DFT results

monoclinic Fe₂Pt₂Pd₅ (C2/m) | DFT (PBEsol) | lattice parameter a: 8.631 angstrom | unit cell dimension b: 3.789 angstrom | lattice constant c: 8.182 angstrom | D_calc: 13.49 g/cm^3 | mean distance to the closest neighbouring atom: 2.669 angstrom | conventional unit cell angle β: 108.0 degrees
tetragonal Cs₂CdGeTe₄ (I4̄2m), (100) face, 9.0 Å film | DFT (PBEsol) | E_vac − E_VBM: 5.10 eV